According to HSE06, a (10-10) slab of CaMgSc2Zn4 (R-3m) (5.4 Å thick layer) has a theoretical energy band gap of 0.00 eV.
According to PBEsol, NbMnAs (P-62m) (remark: not the ground state) has a magnetic moment per atom of 0.47 Bohr magnetons per atom.
At the HSE06+D3(BJ) level, TaSn3S8 (C2/m) shows a theoretical energy band gap of 0.00 eV.
According to r2SCAN-L, K4IBrCl2F4 (Amm2) (remark: doubtful: it includes the strain energy of another functional's geometry) has a heat of formation of -1.95 eV per atom.
At the r2SCAN level, a (100) thin film of SbSc5Se5 (about 12 Å thick, orientation given in the ordered crystal's axes, with indium in place of the outermost scandium) (remark: doubtful) shows a work function of 5.25 eV.
At the HSE06 level, Bi4Br3Ca4IO8 (Cm) shows an a of 11.36 Å, a lattice constant b of 11.19 Å, a c-axis lattice parameter of 7.015 Å, a density of 6.029 g/cm³, a mean nearest-neighbour distance of 2.475 Å and a β (conventional cell) of 112.9 degrees.
According to MACE-MPA-0 (machine-learned potential), Ag4Pd5Pt (P4/mmm) has a second-order elastic constant C44 of 63.87 GPa, an isotropic Poisson ratio (VRH) of 0.342, a polycrystalline longitudinal elastic wave velocity vl of 3.900 km s⁻¹, a polycrystalline transverse sound velocity of 1.911 km s⁻¹ and a θD from elastic constants of 251.5 K.
According to HSE06, Ca5SeSrTe5 (Cm) has a density of 4.314 g/cm³, a mean nearest-neighbour distance of 3.111 Å, an a of 7.793 Å, a lattice constant b of 13.51 Å, a c-axis lattice parameter of 7.789 Å and a β (conventional cell) of 109.4 degrees.
According to HSE06+D3(BJ), NiS6Ta2 (C2/m) (remark: doubtful: it includes the strain energy of another functional's geometry) has a heat of formation of -1.09 eV per atom.
According to HSE06, neutral S_C in C2PSV4 (P-6m2) (32-atom simulation cell) has a N(E) within ~0.4 eV of EF of 0.446 states/eV per atom.
At the LDA level, Pt_Ti in InNTi2 MAX phase (1 of 16 replaced) (remark: doubtful: it includes the strain energy of another functional's geometry) shows a substitutional energy of 2.86 eV.
According to DD-RSH-CAM, Sn_As in AsNaRb2 (P6_3/mmc) (1 of 8 replaced) has a total spin magnetic moment of the cell of 1 Bohr magnetons.